First-principles data

## PbTi2SnO6 (space group Amm2), -1% uniaxial strain along [100]
HSE06 results
theoretical direct band gap: 2.622 eV
E$_{strain}$: 0.503 meV/atom
uniaxial stress (tension positive): -1.232 GPa